Fe3Pt2Pd, (101) surface slab, ~10 Å thick ({301} of the parent tetragonal lattice) | HSE06 | density of electronic states g(E) within roughly 0.2 eV on either side of the Fermi level 0.382 states/eV per atom | DOS spin polarization near EF -37.18 % | highest spin magnetic moment among all atomic sites 3.498 Bohr magnetons
Li2TaO3(010) [C2/m, no. 12], 4.4 Å slab | HSE06 | electron affinity (EA) 2.32 eV
Mo5Ag(110) [C2/m, no. 12], 7.7 Å slab | HSE06 | calculated band gap 0.00 eV
Mn8Si(110) [I4/mmm, no. 139], 15.6 Å slab | PBEsol (remark: doubtful) | density of electronic states g(E) within roughly 0.2 eV on either side of the Fermi level 1.102 states/eV per atom | DOS spin polarization near EF -2.33 % | highest spin magnetic moment among all atomic sites 2.644 Bohr magnetons
Mg4IrRhSn2 [P-6m2, no. 187], point defect V_{Sn}^0 (next to 3 Rh), 32-atom supercell | PBEsol | density of electronic states g(E) within roughly 0.4 eV on either side of the Fermi level 0.443 states/eV per atom
Bi2Pd [Fm-3m], neutral Pd vacancy, 24-atom cell | SCAN | density of electronic states g(E) within roughly 0.4 eV on either side of the Fermi level 0.399 states/eV per atom
K2TlBr3(010) [Immm, no. 71], 6.5 Å slab | HSE06 | mean nearest-neighbour (NN) spacing 3.227 Å | z_max − z_min of the slab's atomic positions 3.415 Å | minimum interatomic distance 3.191 Å
Zr2VAuN [P4/mmm, no. 123] | PBEsol | formation energy from the elements -0.98 eV atom⁻¹
SrMoNiP2 [I-4m2], (100) surface, 3.9 Å film | HISS | magnetic moment per atom 0.40 μB per atom
CsRbPtC2 [P3m1, no. 156], point defect V_{Cs}^0, 30-atom supercell | DSH | calculated largest eigenvalue gap in the neighborhood of the Fermi level 1.873 eV | net spin magnetization integrated over the cell 1 Bohr magnetons | highest spin magnetic moment among all atomic sites 0.109 Bohr magnetons
Ag2AsSe3(010) [Imm2, no. 44], 12.0 Å slab | r2SCAN+D4 | density of electronic states g(E) within roughly 0.2 eV on either side of the Fermi level 0.396 states/eV per atom
delafossite YCuO2 [R-3m, no. 166], point defect Sn_{Y}, site fraction 1/7 | r2SCAN | net spin magnetization integrated over the cell 1 Bohr magnetons | highest spin magnetic moment among all atomic sites 0.306 Bohr magnetons